First-principles data

Q: What does r2SCAN+U give for Li8V9O12(AsO4)7 (Pm) (remark: the magnetic order is undecided)?
A: The largest atomic moment is 0.71 μB and the magnetisation is 0.12 T.

Task: estimate the r2SCAN+rVV10 result for SnGeTe2 (R-3m).
Answer: density 6.41 g/cm³, energy above competing phases 36 meV/atom and cohesive energy 3.27 eV/atom